First-principles data

At the EAM (force field) level, Fe5 Ni1 Pt4 (space group Pmmm) shows a lowest Γ-point phonon frequency excluding acoustic modes (imaginary reported as negative) of 27.53 1/cm.

At the MACE-MPA-0 (machine-learned potential) level, Al1 Hf1 Ni1 Pd1 (space group P-3m1) shows a lowest Γ-point phonon frequency excluding acoustic modes (imaginary reported as negative) of 82.99 1/cm.

At the PET-OMat-S (machine-learned potential) level, Ni5In3Sn2 (space group Cmcm) shows a lowest Γ-point phonon frequency excluding acoustic modes (imaginary reported as negative) of 48.20 1/cm.

At the DFT-r2SCAN level, Co1 Fe1 Ga1 (space group I4mm) (remark: doubtful) shows a lowest Γ-point phonon frequency excluding acoustic modes (imaginary reported as negative) of 191.6 1/cm.